Computed values

Task: estimate the RPBE//rev-vdW-DF2 result for an adlayer of atomic Cu on Al/Cu-terminated η2-CuAl(001) (axes b < c < a) (1.23 nm² of surface per periodic cell) (remark: not checked against measurements).
Answer: ΔEf per adsorbate at 0.8 nm^-2 vs. Cu(s), mean 0.47 eV, ΔEf per adsorbate at 8.1 nm^-2 vs. Cu(s), mean -0.06 eV, ΔEf per adsorbate at 20.3 nm^-2 vs. Cu(s), mean 0.04 eV and ΔEf per adsorbate at 23.5 nm^-2 vs. Cu(s), mean 0.06 eV

Q: What does PBEsol give for antipolar orthorhombic Pbca HfO2 with cation fractions of 6.25% aluminum and 6.25% niobium (coherent with the (001) plane of the polar phase at -2% biaxial strain, in its own most stable orientation, one SQS supercell (Hf28Al2Nb2O64)) (remark: not checked against measurements)?
A: The calculated band gap Eg (counting any defect levels) is 3.07 eV.

Task: estimate the r²SCAN result for a Ga atom (bonded to 4 O; 3.34 Å from the defect) at interstitial H (charge -1; as a hydroxyl; nearest metals Ga at 2.4 Å, Ga at 2.6 Å, Zn at 2.6 Å, Zn at 2.8 Å and Zn at 3.0 Å) in non-crystalline Ga-Zn oxide of metal composition Ga:Zn = 1:2 (remark: not checked against measurements; a learned potential made the glass; metals trap two of the electrons, and in HSE06 such forms are almost never as stable as charge +1; without the cell's charged background, about 0.2 eV higher per unit of positive charge; with the core hole its sign may differ).
Answer: initial-state Ga 1s core-level binding energy shift relative to the Ga average in the defect-free film 0.13 eV and initial-state Ga 1s core-level binding energy shift relative to the same atom in the defect-free structure -0.35 eV

Q: What does ωB97X-D3(BJ) give for the product complex of the gas-phase silylation Ni(CH2CHCH2)Cp + Si2Cl6 → Ni(SiCl3)Cp + SiCl3CH2CHCH2 (singlet spin state)?
A: The Ni-C bond length (bond that breaks during the reaction) is 1.99 Å, the Mayer bond order for the nickel–carbon bond that undergoes cleavage in the reaction is 1.31, the length of the silicon–silicon bond that breaks during the reaction is 4.49 Å, the Mayer bond order of the Si-Si bond cleaved in the reaction is 0.00, the Ni–Si distance (bond formed in the reaction) is 2.18 Å and the MBO(Ni–Si) for the bond formed during the reaction is 0.89.

Task: estimate the optB88-vdW//rev-vdW-DF2 result for Si2H6* → SiH3SiH2* + H* on NbSi2(10-12), Si-terminated, 7.8 CH3 nm⁻² precoverage (1.53 nm² of surface per periodic cell) (remark: the same calculation in rev-vdW-DF2 missed its lab check on clean surfaces' barriers; the surface itself rearranges; the layer rearranges into a higher form than its reference, and a lower one may exist; may include a further rebuilding of the surface; only an estimate, as no saddle converged; it binds differently on the clean surface).
Answer: transition-state destabilization relative to the clean surface, both energies referenced to the gas (positive = less stable) 0.82 eV

Q: What does HSE06-D3(BJ)//r2SCAN+rVV10 give for the reaction Zr-O-H* + SiH3(NiPr2) → Zr-O-SiH3* + HNiPr2 (next cycle's ligand exchange; following O-H* + ZrCl4 → O-ZrCl3* + HCl and then O-ZrCl3* + H2O → O-ZrCl2(OH)* + HCl and then O-ZrCl2(OH)* + H2O → O-ZrCl(OH)2* + HCl and then O-ZrCl(OH)2* + H2O → O-Zr(OH)3* + HCl; the grafted Zr is bonded to one O and one OH of the surface) on hydroxylated α-cristobalite SiO2(101) (single silanols, 4.9 OH/nm²) (calculated in a cell of 1.63 square nanometers) (remark: r2SCAN+rVV10 missed its lab check on barriers; a higher saddle may lie on the way; the by-product is still bonded)?
A: The reverse barrier from the adsorbed products is 0.58 eV and the overall kinetic barrier (largest E_later − E_earlier over all pairs of states, counting desorption) is 0.66 eV.

Q: What does HSE06 give for substitutional Ir on the Sn site in rutile SnO2 (minimum-energy configuration at every charge state) (remark: not checked against measurements)?
A: The relaxation volume for q = +2, EF at the VBM is -5.0 Å3 and the relaxation volume ΔV_rel of the +2 charge state, Fermi energy at the conduction band edge is 12.6 Å3.

Task: estimate the HISS result for interstitial-type H defect near the boundary of non-crystalline HfO2 on non-crystalline In2O3 (site in a-HfO2 at 3.4 Å from interface no. 1, bound to 1 O in the +1 state and to 2 Hf in the -1 state) (remark: one site in one model; not converged with the cell's size; its depth differs with its charge; the same calculation in HSE06 missed its lab check).
Answer: effective correlation energy U_eff at charge state 0 -5.57 eV

Task: estimate the PBEsol on r2SCAN+rVV10 geometries result for a freestanding (111)-oriented HfO2 thin film 5 cation layers thick, cut from the ferroelectric orthorhombic Pca2_1 phase (polar axis along c, 3 HCl adsorbed on each surface per 45 Å² cell) (remark: not checked against measurements; sensitive to the arrangement of H).
Answer: vacuum level difference between the polar faces (positive minus negative) -2.09 eV

Task: estimate the binary-encounter-Bethe (BEB) theory on G0W0 levels//ωB97X-D3(BJ) result for gaseous ZnCl(NEtMe) (name: chloro(ethylmethylamido)zinc) (remark: this method missed its lab check).
Answer: peak electron-impact total ionization cross section (TICS) 17.3 Å²

Task: estimate the HSE06 result for the Ga–vacancy complex (Ga(Al)–V(O)) in alpha-Al2O3 (charge -1, spin 1/2, about C1 symmetry, nucleus: Al with 5 O at 1.87 to 2.02 Å, 2.59 Å from the atom with the most spin).
Answer: ²⁷Al CQ -7.73 MHz, EFG asymmetry (Vxx − Vyy)/Vzz 0.26, local spin population from Voronoi analysis 0.232 electrons, site-projected net spin of s character (PAW sphere) 0.064 electrons, integrated p spin density inside the atomic PAW sphere 0.056 electrons and Nd↑ − Nd↓ in the atom's PAW sphere 0.011 electrons

Q: What does r²SCAN give for a Ga atom (bonded to 5 O; 3.94 Å from the defect) at an O vacancy with one H 2.2 Å away (charge -1; as H on metal; the missing O was bonded to 2 In and 1 Ga; the metals nearest to the vacant site are In at 1.4 Å, In at 1.9 Å, Ga at 2.9 Å, Zn at 3.0 Å and Ga at 3.1 Å) in amorphous InGaZnO4 of low density (5.53 g/cm³) (remark: such values missed their lab check; a learned potential made the glass; it may ionize in a larger cell; metals trap two of the electrons, and in HSE06 such forms are almost never as stable as charge +1; the sign means little, as η is near 1)?
A: The ⁷¹Ga quadrupole coupling C_Q (eQV_zz/h) is -20.9 MHz and the electric-field-gradient (EFG) asymmetry η is 0.96.

Task: estimate the RPBE at r2SCAN's lattice result for the Se–Si complex (Se(As)–Si(As)) in zincblende GaAs (charge 0, Cs symmetry, local vibrational mode: the 2nd highest of 3).
Answer: harmonic mode frequency ω (64-site supercell, Brillouin zone sampled at one point) 405 cm-1

Q: What does r2SCAN on r2SCAN+rVV10 geometries give for a C atom (in C4F6; bonded to 2 F and C, and to N of the surface; one of 2 alike) of reacted hexafluorobutadiene (turned into C4H4F6N2 (with H4N2 from the slab, on Si)) on Si(100)-(2×1), with one NH2 and one H on each dimer, and every NH2 on the same side of the row (coverage 0.85 per nm²) (remark: other products may be lower)?
A: The net Bader charge of the carbon atom in the ground state is 1.57 e, the final-state partial charge on C from Bader analysis, including the charge of the core hole is 0.48 e, the Bader electrons gained by the adsorbate upon core-hole creation (overestimates the charge transfer) is 0.94 and the highest minus lowest initial-state C 1s core-level shift (CLS) among like atoms is 0.21 eV.

Q: What does r2SCAN ΔSCF on r2SCAN+rVV10 geometries give for a surface Zn atom (bonded to 3 O, and to N of the adsorbate; 1.0 Å below the adsorbate-free surface's top heavy atom) beside the adsorbed product of the step O-H* + Ta(NMe2)5 → O-Ta(NMe2)4* + HNMe2 on hydroxyl-covered wurtzite-type ZnO(0001) bearing 5.6 bridge-bonded OH groups per square nanometer (at a coverage of 0.92/nm²) (remark: its lab check passed, but had no case like this; the slab has an unscreened polarization field; the slab's own field lowers the top's lines by roughly 0.2 eV against the substrate's; its calibration, in a metal, may not carry over; the product may have lower forms)?
A: The Zn 2p3/2 BE (vs. E_vac of the adsorbate-free surface, one-point calibration to experiment) is 1024.08 eV.

Q: What does HSE06 give for an interstitial H atom near the interface of a HfSiO4 layer on Si(001) (0.2 Å into the amorphous HfSiO4 from interface 1, the upper (001) face of Si against HfSiO4, bonded to 1 Hf + 1 Si at charge +1, bonded to 1 Si at charge -1) (remark: one site in one model; one charge is only metastable; includes a wider rearrangement of the stack; its rebonding leaves an atom further out short of a bond; not converged with the cell's size; this method missed its lab check)?
A: The Et − Ev (+1/0), Si is 2.06 eV, the depth of the (+1/0) transition level below the Si conduction band edge is -0.93 eV, the thermodynamic transition level ε(+1/0) relative to the valence band maximum of amorphous HfSiO4 is 4.82 eV and the thermodynamic transition level (+1/0), energy below the conduction band minimum of amorphous HfSiO4 is 1.08 eV.

Q: What does rev-vdW-DF2 give for Al(N(CH3)2)2(Me-amd) adsorbed on Al-terminated NiAl(100) (Me-amd: N,N'-dimethylacetamidinate) (remark: this method missed its lab check)?
A: The adsorbate binding energy (negative = attractive) is -4.03 eV and the formation energy ΔEf with respect to solid aluminum and gaseous CH4, NH3 and H2 is 2.68 eV.

Task: estimate the G0W0@ωB97X-D3(BJ)//ωB97X-D3(BJ) result for gaseous SiHI2 (name: diiodosilyl radical) (remark: not checked against measurements).
Answer: ionisation energy of occupied level 7, counted from the highest, degenerate levels grouped 12.1 eV, ionisation energy of occupied level 8, counted from the highest, degenerate levels grouped 12.7 eV, ionisation energy of occupied level 9, counted from the highest, degenerate levels grouped 13.1 eV, ionisation energy of occupied level 10, counted from the highest, degenerate levels grouped 16.5 eV, ionisation energy of occupied level 11, counted from the highest, degenerate levels grouped 17.0 eV and ionisation energy of occupied level 12, counted from the highest, degenerate levels grouped 21.3 eV

Q: What does HSE06 on r2SCAN geometries give for an O atom (bonded to 4 In; 3.71 Å from the defect) at interstitial H (charge +1; as a hydroxyl; nearest metals In at 2.3 Å, Ga at 2.4 Å, Ga at 2.7 Å, In at 3.0 Å and In at 3.2 Å) in non-crystalline In-Ga oxide of metal composition In:Ga = 2:1 (remark: such values missed their lab check; a learned potential made the glass)?
A: The ¹⁷O QCC (C_Q) is -3.21 MHz.

Task: estimate the r2SCAN on HSE06 geometries result for the C–H complex (C(N)–H(i)) in hexagonal BN (at the measured lattice, charge -1, spin 1/2, about C3v symmetry, nucleus: B with 3 N at 1.45 Å, 3.32 Å from the atom with the most spin, mean of 3 alike) (remark: this charge is never the stable one).
Answer: e²qQ/h for ¹¹B 3.65 MHz and local spin population from Voronoi analysis 0.021 electrons

Task: estimate the LAK ΔSCF on r2SCAN geometries result for an In atom (with a share of the trapped electrons; neighbours O at 2.05, 2.18, 2.19, 2.24 and 2.26 Å; nearest metal Ga at 2.80 Å; 2.08 Å from the defect) at an O vacancy (charge 0; the missing O was bonded to 3 In and 1 Ga; nearest metals Ga at 1.6 Å, In at 2.1 Å, In at 2.6 Å, In at 2.6 Å and Ga at 3.6 Å) in non-crystalline In-Ga oxide of metal composition In:Ga = 1:1 (remark: not checked against measurements; a learned potential made the glass).
Answer: EB(In 3d) − ⟨EB(In 3d, defect-free film)⟩ -0.42 eV

Q: What does RPBE//rev-vdW-DF2 give for the reaction 2 Ni(acac)2(g) + 7 Al(C2H5)3(g) → Ni2Al3(s) + 4 Al(C2H5)2(acac)(g) + 13 C2H4(g) + 13/2 H2(g) (acac: acetylacetonate) (remark: this method missed its lab check, putting depositions too far uphill)?
A: The ΔE_elec of reaction is -1.00 eV, the ΔG_rxn (200 °C, each gas at 1 bar) is -11.25 eV, the ΔG_rxn (300 °C, each gas at 1 bar) is -13.03 eV and the ΔG_rxn (400 °C, each gas at 1 bar) is -14.79 eV.

Q: What does r2SCAN+rVV10 give for a single Au adatom on Ir(111) under 3% of biaxial tension (remark: this method missed its lab check on metal adatoms; the program warned about an electronic state)?
A: The adsorption energy relative to the free atom (negative = bound) is -3.592 eV.

Task: estimate the HSE06 ΔSCF on r2SCAN geometries result for a metal with a share of the trapped electrons at an O vacancy (charge 0) in amorphous In-Ga-Zn oxide (In:Ga:Zn = 4:1:1) (remark: not checked against measurements; a learned potential made the glass; some sites may ionize in a larger cell; some sites aren't minima in HSE06; some sites include a lasting rearrangement of the glass).
Answer: mean In 3d core-level binding-energy shift over 36 In sites (relative to the In mean in the defect-free film) -0.30 eV, lowest shift in In 3d core-electron binding energy (ΔCEBE) among 36 indium sites, measured from the indium mean in the defect-free film -0.67 eV, maximum ΔEB(In 3d) over 36 In-occupied sites, referenced to the mean for In in the defect-free film 0.24 eV, intersite spread in the chemical shift of the In 3d photoelectron binding energy (1σ, restricted to the 36 sites where that atom is In) 0.24 eV, In 3d XPS binding-energy shift from the element's average in the defect-free film (mean over the 5 sites 3-fold coordinated by O) -0.14 eV and In 3d XPS binding-energy shift from the element's average in the defect-free film (mean over the 24 sites 4-fold coordinated by O) -0.34 eV